Compound; Theory; Remark; Ir-H bond length of the adsorbed species [Å]
Al/Ir-terminated IrAl(110) with adsorbed IrH(CO)3; rev-vdW-DF2; some starts fell apart, so it may be short-lived; 1.94